First-principles data

compound; space group; system; theory; remark; result
the gas-phase dissociative electron attachment e⁻ + Sb(OEt) → Sb⁻ + OEt; -; -; CCSD(T)//ωB97X-D3(BJ); "not checked against measurements; a structure keeps a stray imaginary mode"; thermodynamic threshold energy at 0 K 1.47 eV
HNEtMe adsorbed on fluorinated α-Al2O3(0001), with 15.3 bridging F per nm²; -; non-dissociative adsorption, θ = 0.73 nm⁻²; HSE06-D3//r2SCAN+rVV10; not checked against measurements; E_ads (negative for stable adsorption) -0.42 eV
TiO2 in the rutile structure with Ti partially replaced by In and W (2 and 1, respectively, in 8 formula units); -; most stable arrangement identified, unstressed, Imm2 (No. 44), ideal rutile frame with a ≤ b, mechanically clamped monodomain at 0 K; r2SCAN+rVV10 with PBEsol's Born charges and ε∞; "this method missed its lab check; the cell is polar, so this may be a frozen ferroelectric's response; undoped rutile TiO2 comes out much too soft"; "smallest principal value of the zero-frequency dielectric tensor 21.8; median eigenvalue of the static permittivity tensor εs 56.5; largest principal zero-frequency dielectric constant 190"
the reaction CH3N* → CH3* + N* on Al/Co-terminated CoAl(110); -; -; r2SCAN+rVV10//rev-vdW-DF2; "not checked against measurements; the slab's lower magnetic state isn't used"; ΔrE for separately adsorbed species -0.29 eV
Si replacing Al at the coincidence heterointerface of Al3Sc(111) and the N-terminated (111) face of TiN; -; solute at its lowest-energy site, one per 0.87 nm², with TiN strained -3.4% and -3.4% to fit a 1:4 surface-cell match at 0° rotation; r²SCAN; an idealized interface, with no sites tried inside the TiN; "nearest Sc neighbour distance from the Si solute 2.75 Å; nearest Al neighbour distance from the Si solute 2.91 Å; volume of the Voronoi polyhedron around the Si solute 17.0 Å3"
hexagonal MoSi2(10-11) surface reaction Si2H6(ad) + Br(ad) → SiH3SiH2(ad) + HBr(ad) (Si termination); -; -; r2SCAN+rVV10//rev-vdW-DF2; "not checked against measurements; the surface itself rearranges; a bond is so stretched that an adsorbate may be little more than its pieces"; ΔrE for separately adsorbed species 0.42 eV
strontium- and tin-codoped wurtzite AlN, with 4.17% and 4.17% of cation sites occupied, respectively; -; zero external stress, random alloy modelled by one Al44Sr2Sn2N48 SQS; LDA; -; "static dielectric tensor component ε11 = ε22 at constant strain (3 ∥ c) 8.64; c-axis static dielectric constant, strain-clamped 10.87"
SnO(001) with an amorphous Al2O3 overlayer; -; "O atom (bonded to 3 Al at 1.74 to 1.99 Å; 4.6 Å into the amorphous Al2O3 from the interface) in a stack"; PBEsol ΔSCF on HSE06+D3(BJ) geometries; "atoms' shifts narrowly missed their lab check; one small model of the interface; includes this model's interface dipole"; "O 1s core-level shift with respect to the mean binding energy in the SnO interior 1.41 eV; initial-state (IS) term of the O 1s core-level shift (CLS) with the mean line inside the SnO set to zero -0.51 eV; O 1s binding-energy shift due to final-state effects (reference: average line inside the SnO) 1.92 eV"
4-atom gold nucleus on α-cristobalite SiO2(101) bearing 4.9 single (non-geminal) silanols per nm²; -; no reaction with the surface; GGA-PBEsol; "the same calculation in r2SCAN+rVV10 missed its lab check; may include a change of the surface itself"; energy of the heaped or upright form less the flat-lying form -0.15 eV
monoclinic HfO2; P21/c; Ta on Hf's site, charge +1, no free-carrier scattering, 1e20 defects/cm³, averaged over directions; r2SCAN + T-matrix and Boltzmann transport; "this method missed its lab check on dopants that give free carriers; the defect's scattering is probably a little low; the change in the bonds probably reaches beyond the atoms calculated; the host's anharmonic force constants fit less well than usual"; "kL (T = 300 K, boundary scattering length 20 nm) 5.31 W/(m·K); kL (T = 300 K, boundary scattering length 100 nm) 8.30 W/(m·K); kL (T = 300 K, boundary scattering length 1000 nm) 11.5 W/(m·K)"
HZO; P-1, no. 2; substitutional As impurity at the O site, ordered alloy, Wyckoff position 2i with 1 Hf, 2 Zr and 1 O neighbors at an average distance of 2.20 Å; DD-RSH-CAM; "a further charge may be stable; this method missed its lab check"; "most positive stable charge 5 e; q_min (lowest stable charge state) -1 e"
gas-phase reaction C6H5NH2 + Si(NH2)4 → NH3 + Si(NH2)3(NHC6H5); -; "second reactant: a molecular model of an amino group; surface modeled: silicon nitride"; PBE0-D3(BJ)//ωB97X-D3(BJ); not checked against measurements; reaction enthalpy ΔHr (298 K) -5.0 kJ mol⁻¹
gas-phase dissociative electron attachment e⁻ + GeCl3(dmae) → GeCl3 + dmae⁻; -; dmae: 2-dimethylaminoethoxo; r2SCAN-D4//ωB97X-D3(BJ); not checked against measurements; thermodynamic threshold energy at 0 K 1.82 eV
H_i defect in amorphous Ga-Zn oxide, cation ratio Ga:Zn = 1:2; -; Ga–H–Zn bridge in charge state -1, Ga–H 1.72 Å, H–Zn 1.73 Å, min. H···O separation 2.50 Å; r²SCAN; "a learned potential made the glass; this method's wavenumbers just missed their lab check"; "highest harmonic vibrational frequency of H 1517 cm-1; H Bader charge -0.47 e"
CH3N(CH3)CH2CN(CH3)CH3 adsorbed on Al/Ni-terminated NiAl(110); -; -; rev-vdW-DF2; this method missed its lab check; formation energy E_f with respect to gaseous CH4, NH3 and H2 5.39 eV
BH2 adsorbed on Rh(111); -; -; optB88-vdW//rev-vdW-DF2; the same calculation in rev-vdW-DF2 missed its lab check; formation energy w.r.t. BH3(g) + H2(g) -2.11 eV
gas-phase reaction Sc(C5Me5)3 → Sc(C5Me5)2 + C5Me5; -; -; a collision-limit estimate on ωB97M(2)//PBE0-D3(BJ); not checked against measurements; "log10(k∞,max/s⁻¹) at 200 °C 6.2; log10(k∞,max/s⁻¹) at 300 °C 9.2; log10(k∞,max/s⁻¹) at 400 °C 11.3"
one He atom on free-standing monolayer 1H-MoS2 with two neighbouring S vacancies in the upper face; -; in its physisorption well on the upper side; r2SCAN+rVV10; -; "height above the sheet's mid-plane 4.17 Å; in-plane offset d∥ relative to the defect center 0.34 Å; net Bader charge of helium -0.01 e; d_min(guest He–sheet S) 3.54 Å; d_min(guest He–sheet Mo) 4.31 Å; maximum displacement of the membrane atoms 0.00 Å"
β-Si3N4(0001) with 6.0 Si-H/nm² and 6.0 NH/nm²; -; reaction Si-H* + SiMe3(NMe2) → Si-NMe2* + SiHMe3 (SiMe3(NMe2) = (dimethylamino)trimethylsilane), 1.50 nm² supercell; ωB97M-V//r2SCAN+rVV10 with a CCSD(T) cluster correction; not checked against measurements; "reaction energy from the separated reactants to the adsorbed products -0.73 eV; energy of the separated products relative to the separated reactants -0.24 eV; E_des of the gaseous product 0.50 eV"
bare TiN(100); -; "RuO4 adsorbed on a full inhibitor layer of 1,2,4-triazole (bound by triazole → C2H2N3* + ½ H2; 5.6 per nm²), less one molecule per cell,, 1.78 nm² cell"; optB88-vdW//r2SCAN+rVV10; not checked against measurements; molecular adsorption energy (negative if bound) -4.82 eV
free-standing (100) film of 2 cation layers cut from body-centred tetragonal (P42/mnm) ZnO; -; clean slab, indexed to a 5.5 × 5.5 × 3.3 Å bulk cell; HSE06 on r2SCAN+rVV10 geometries; "not checked against measurements; the k-mesh can miss a band edge"; depth of the bulk conduction band minimum below the mean vacuum level of the two faces 4.02 eV
Mo(cyclo[C(CH2)CHCHCHCHCH]) adsorbed on Mo(110); -; -; rev-vdW-DF2; -; "shortest bond between an Mo atom of the adsorbate and an Mo atom of the surface 2.40 Å; nearest surface Mo distance from adsorbate C 2.15 Å; largest C-C bond length inside the adsorbate 1.48 Å; Mo–C bond length in the adsorbate 2.48 Å; Mo–H bond length in the adsorbate 2.14 Å"
transition state of the gas-phase silylation Rh(EtCp)(chd) + SiH4 → Rh(SiH3)(chd) + EtCpH; -; "singlet path, step 1 of 2; EtCpH: 1-ethylcyclopentadiene, chd: 1,3-cyclohexadiene"; ωB97X-D3(BJ); -; "magnitude of the imaginary wavenumber 248 cm-1; r(Rh–H) for the extra bond linking the two reactants 1.72 Å; Rh-H Mayer bond order (extra bond between the reactants) 0.32; sum of Hirshfeld atomic charges Σq over the fragment from reactant 1 0.00 e"
gaseous ZnMe(OPh); -; name: methyl(phenoxo)zinc; binary-encounter-Bethe (BEB) theory on Hartree-Fock orbitals with an ωB97M-V threshold; not checked against measurements; "total electron impact ionisation cross-section at 8 eV 0.0326 Å²; total electron impact ionisation cross-section at 10 eV 0.664 Å²; total electron impact ionisation cross-section at 12 eV 1.52 Å²; total electron impact ionisation cross-section at 15 eV 3.26 Å²; total electron impact ionisation cross-section at 20 eV 7.09 Å²; total electron impact ionisation cross-section at 30 eV 12.8 Å²"